Calculated properties

crystal  space group  functional  g(EF) [per eV per atom]
ordered Ta0.2Nb0.8C  No. 71  r2SCAN meta-GGA  0.35
ZrMg5Sc4  No. 123  r2SCAN meta-GGA  0.93
Ga6Pt7Mg4  No. 229  r2SCAN meta-GGA  0.34
FeCrB  No. 12  r2SCAN meta-GGA  0.51
ordered YMg0.25Zn0.75  No. 47  r2SCAN meta-GGA  0.96
PdRhScY  No. 216  r2SCAN meta-GGA  0.53
RhIrZnIn  F-43m  r2SCAN meta-GGA  0.28
Ir2Tm  No. 227  r2SCAN meta-GGA  0.54
HfNbRu2  Fm-3m  r2SCAN meta-GGA  0.78
InIrRhNb  No. 119  r2SCAN meta-GGA  0.35
SrAgZnGe2  I-4m2  r2SCAN meta-GGA  0.21
Ir4TaCa2Ge3  No. 115  r2SCAN meta-GGA  0.58